Calculated properties

- non-crystalline Si3N4 functionalized with NH2 at 4.3 groups/nm² and NH at 4.3 groups/nm², I atom (in a molecule with no bond to the surface; accepting an H bond from N) of intact adsorbed SiH2I2, coverage 0.86 per nm²: r2SCAN on r2SCAN+rVV10 geometries (remark: one small patch, and a learned potential made the glass; the surface is metastable, as it has a lower form; partly dissociated, with a bond stretched by over 18%) Bader charge on I in the ground state -0.67 e, net Bader charge of the core-ionized iodine atom, core-hole charge included 0.06 e, gain in QTAIM electron population of the adsorbate due to the core hole (exaggerates the charge transfer) 0.15
- clean Ge(100)-p(2×2) with buckled dimers, I atom (bonded to Ge of the surface) of reacted SiH2I2 (split into H2ISi (on Ge) and I (on Ge)), coverage 0.78 per nm²: r2SCAN on r2SCAN+rVV10 geometries (remark: other products may be lower) Bader charge on I in the ground state -0.38 e, net Bader charge of the core-ionized iodine atom, core-hole charge included 0.16 e, gain in QTAIM electron population of the adsorbate due to the core hole (exaggerates the charge transfer) 0.39